Simulation summary

chalcopyrite silver aluminium diselenide was studied in LDA (VWN), where its theoretical bandgap equals 1.0 eV. When AgAlSe2 (I-42d) is measured, the band gap is 2.55 eV (chalcopyrite).